Computed values

Within r2SCAN meta-GGA, Hf4RuRh3 (P4/mmm) is found to have a wavelength of the dip in R(λ) of 500 nm and a dip reflectivity R_dip of 34 %.
Within r2SCAN+U, tetragonal La3BiCu2O8 (P4mm, no. 99) is found to have a heat of formation of -2.5 eV per atom.
Within r2SCAN meta-GGA, orthorhombic PdTi6N4 (Cmcm, no. 63) is found to have a spectral width of the indefinite-permittivity range of 0.00 eV and an average imaginary part of the interband relative permittivity (800–2500 nm) of 45.
Within r2SCAN meta-GGA, Sc2ZrSn (P4/mmm) is found to have a d ln μ/d ln V of the magnetic moment μ of 1.90 and a bulk modulus under hydrostatic loading of 77.6 GPa.